Calculated properties

1. a-AlHfLaO$_x$N$_y$ (Al:Hf:La = 38:36:26, O:N = 50:50): DFT-r2SCAN (remark: a learned potential made the glass) static dielectric constant 17.7
2. amorphous Si-Y-Al-O (cation ratio Si:Y:Al = 74:17:9): r2SCAN with HSE06's shift (remark: a learned potential made the glass) calculated Tauc gap 6.78 eV, refractive index at 633 nm 1.585
3. a-Hf$_{0.92}$Y$_{0.08}$O$_{1.96}$: DFT-r2SCAN (remark: a learned potential made the glass) static dielectric constant 20.9
4. a-Hf$_{0.8}$Y$_{0.11}$Ti$_{0.09}$O$_{1.945}$: r2SCAN+rVV10 (remark: a learned potential made the glass) density 8.554 g/cm³, Young's modulus 126 GPa, mean coordination of the cations 6.34, mean bond length 2.114 Å, formation energy -3.70 eV/atom
5. Co$_{0.61}$Ta$_{0.19}$Nb$_{0.14}$Cr$_{0.06}$ amorphous alloy: DFT-r2SCAN (remark: a learned potential made the glass) density 10.89 g/cm³, mean coordination 12.4, mean bond length 2.669 Å, formation energy 0.0678 eV/atom
6. amorphous Zr68Si32 oxide: r2SCAN with HSE06's shift (remark: a learned potential made the glass) calculated Tauc gap 5.24 eV, refractive index at 633 nm 1.972
7. a-La$_{0.83}$Hf$_{0.17}$O$_{1.585}$: DFT-r2SCAN (remark: a learned potential made the glass) static dielectric constant 26.5
8. a-Ge$_{0.33}$Te$_{0.34}$Se$_{0.33}$: r2SCAN+rVV10 (remark: a learned potential made the glass) density 4.851 g/cm³, Young's modulus 20.2 GPa, mean coordination 2.69, mean bond length 2.525 Å, formation energy -0.0678 eV/atom
9. amorphous In43Zn26Hf20Sn11 oxide: r2SCAN with HSE06's shift (remark: a learned potential made the glass) refractive index at 633 nm 2.074
10. a-Nb$_{0.32}$Pb$_{0.3}$Si$_{0.07}$Te$_{0.31}$O$_{1.86}$: r2SCAN with HSE06's shift (remark: a learned potential made the glass) calculated Tauc gap 3.77 eV, refractive index at 633 nm 2.181
11. a-Hf$_{0.52}$Si$_{0.27}$Al$_{0.11}$Zr$_{0.1}$O$_{1.945}$: r2SCAN+rVV10 (remark: a learned potential made the glass) density 6.346 g/cm³, Young's modulus 118 GPa, mean coordination of the cations 5.39, mean bond length 1.979 Å, formation energy -3.43 eV/atom
12. a-In$_{0.75}$Al$_{0.17}$W$_{0.08}$O$_{1.62}$: DFT-r2SCAN (remark: a learned potential made the glass) static dielectric constant 15.9
13. amorphous Si80Ca20 oxynitride with 39% N: r2SCAN with HSE06's shift (remark: a learned potential made the glass) calculated Tauc gap 5.46 eV, refractive index at 633 nm 1.745
14. a-Ga$_{0.3}$In$_{0.29}$Sn$_{0.29}$Zn$_{0.12}$O$_{1.585}$: r2SCAN with HSE06's shift (remark: a learned potential made the glass) refractive index at 633 nm 2.051
15. a-Y$_{0.52}$Sc$_{0.39}$Ta$_{0.09}$O$_{1.59}$: r2SCAN with HSE06's shift (remark: a learned potential made the glass) calculated Tauc gap 5.14 eV, refractive index at 633 nm 2.051
16. a-In$_{0.41}$Zn$_{0.4}$Hf$_{0.19}$O$_{1.395}$: r2SCAN with HSE06's shift (remark: a learned potential made the glass) refractive index at 633 nm 2.082
17. a-Ge$_{0.36}$Te$_{0.64}$: DFT-r2SCAN (remark: a learned potential made the glass) static dielectric constant 35.7
18. a-Pb$_{0.5}$Si$_{0.26}$La$_{0.14}$W$_{0.1}$O$_{1.53}$: r2SCAN+rVV10 (remark: a learned potential made the glass) density 6.714 g/cm³, Young's modulus 39.8 GPa, mean coordination of the cations 5.03, mean bond length 2.239 Å, formation energy -2.35 eV/atom
19. a-Si$_{0.92}$Y$_{0.08}$O$_{1.96}$: DFT-r2SCAN (remark: a learned potential made the glass) formation energy -2.963 eV/atom
20. a-Ge$_{0.13}$Si$_{0.32}$Te$_{0.55}$: DFT-r2SCAN (remark: a learned potential made the glass) static dielectric constant 13.1
21. a-Ge$_{0.27}$Sb$_{0.17}$Te$_{0.56}$: r2SCAN with HSE06's shift (remark: a learned potential made the glass) refractive index at 1550 nm 4.891
22. a-Hf$_{0.79}$Zr$_{0.21}$O$_x$: DFT-r2SCAN (remark: a learned potential made the glass) static dielectric constant 19.0
23. a-Ge$_{0.28}$Sb$_{0.34}$Se$_{0.38}$: r2SCAN with HSE06's shift (remark: a learned potential made the glass) refractive index at 1550 nm 4.463
24. a-HfAlO$_x$N$_y$ (Hf:Al = 77:23, O:N = 79:21): DFT-r2SCAN (remark: a learned potential made the glass) static dielectric constant 19.8